Calculated properties

| crystal | case | functional | remark | oxygen K-edge photoabsorption onset (defined by σ reaching 0.25 Mb) [eV] | center of mass of the O K-edge XAS spectrum between 528 and 548 eV [eV] | O K-edge XAS peak position (1st of 3 peaks) [eV] | O K-edge absorption peak energy (2nd of 3 peaks) [eV] | O K-edge XAS peak energy E_peak (3rd of 3) [eV] |
|---|---|---|---|---|---|---|---|---|
| amorphous InGaZnO4 of low density (4.75 g/cm³) | O atom (neighbours Ga at 1.80 Å (which has 3 O), Ga at 1.86 Å (4 O), Zn at 2.01 Å (4 O); 2.18 Å from the defect) at an O vacancy (charge +2; the missing O was bonded to 1 In, 1 Ga and 1 Zn; nearest metals Zn at 1.9 Å, In at 2.2 Å, Ga at 2.5 Å, Ga at 3.2 Å and Ga at 3.3 Å), 1 eV broadening, energy scale calibrated to ZnO's measured peak | r2SCAN with half a core hole | such values missed their lab check; a learned potential made the glass | 532.50 | 538.99 | 534.6 | 538.0 | 539.6 |